transition-state theory on rev-vdW-DF2//r2SCAN+rVV10 gives the reaction O-H* + Mo(MeCp)(CO)2(NO) → O-Mo(CO)2(NO)* + MeCpH (Mo(MeCp)(CO)2(NO) = dicarbonyl(methylcyclopentadienyl)(nitrosyl)molybdenum) at a full inhibitor layer of (dimethylamino)trimethylsilane (bound by SiMe3(NMe2) + H* → SiC3H9* + C2H7N; 2.8 per nm²) on amorphous SiO2 with 4.1 OH/nm² (10 Pa gas pressure, 1.45 nm² cell) (remark: not checked against measurements; a higher saddle may lie on the way; a structure isn't fully relaxed; from a constrained structure, not a true saddle; one patch of a glass that a learned potential made; the slab has a lower form; with estimated vibrations) a base-10 logarithm of the per-site net rate in s⁻¹ at 150 °C, assuming no competing reactions of -40.3, a base-10 logarithm of the per-site net rate in s⁻¹ at 250 °C, assuming no competing reactions of -32.8 and a base-10 logarithm of the per-site net rate in s⁻¹ at 350 °C, assuming no competing reactions of -27.7.
transition-state theory on ωB97M-V//r2SCAN+rVV10 predicts that the reaction [C2H5O]* + Hf(NEtMe)4 → NEtMe* + [C2H5O]Hf(NEtMe)3 (Hf(NEtMe)4 = tetrakis(ethylmethylamido)hafnium) at a full inhibitor layer of ethanol (bound by EtOH + OH* → C2H5O* + H2O; 5.9 per nm²), less one molecule per cell, on amorphous HfO2 with 6.7 OH/nm² (10 Pa gas pressure, 1.19 nm² cell) (remark: not checked against measurements; crowded by its periodic images; from a constrained structure, not a true saddle; one patch of a glass that a learned potential made; the separated products may be too high; with estimated vibrations) has a base-10 logarithm of the per-site net rate in s⁻¹ at 150 °C, assuming no competing reactions of -15.3, a base-10 logarithm of the per-site net rate in s⁻¹ at 250 °C, assuming no competing reactions of -13.3 and a base-10 logarithm of the per-site net rate in s⁻¹ at 350 °C, assuming no competing reactions of -11.9.
transition-state theory on optB88-vdW//r2SCAN+rVV10 gives the reaction CCTBA → Co2(CO)5(C6H10)* + CO* (CCTBA = dicobalt hexacarbonyl tert-butylacetylene) at a full inhibitor layer of butanethiol (bound by BuSH → C4H9S* + ½ H2; 5.7 per nm²) on clean Ru(0001) (10 Pa gas pressure, 1.57 nm² cell) (remark: not checked against measurements; a surface atom is drawn up, over an unknown barrier; from a constrained structure, not a true saddle; the final products' energy is unknown; the inhibitors move aside, over an unknown barrier; with estimated vibrations) a base-10 logarithm of the per-site net rate in s⁻¹ at 150 °C, assuming no competing reactions of -59.8, a base-10 logarithm of the per-site net rate in s⁻¹ at 250 °C, assuming no competing reactions of -49.5 and a base-10 logarithm of the per-site net rate in s⁻¹ at 350 °C, assuming no competing reactions of -42.4.
transition-state theory on rev-vdW-DF2//r2SCAN+rVV10 gives the reaction C6H9* + H2 → BuCCH + H* at a full inhibitor layer of 1-hexyne (bound by BuCCH → C6H9* + ½ H2; 5.6 per nm²) on bare TiN(100) (1.78 nm² cell, gas at 10 Pa) (remark: r2SCAN+rVV10 missed its lab check on layers' densities and losses; may be too slow, as its settled product isn't used) a base-10 logarithm of the per-site net rate in s⁻¹ at 150 °C, assuming no competing reactions of -8.7, a base-10 logarithm of the per-site net rate in s⁻¹ at 250 °C, assuming no competing reactions of -5.5, a base-10 logarithm of the per-site net rate in s⁻¹ at 350 °C, assuming no competing reactions of -3.3 and a base-10 logarithm of the per-site net rate in s⁻¹ at 450 °C, assuming no competing reactions of -1.8.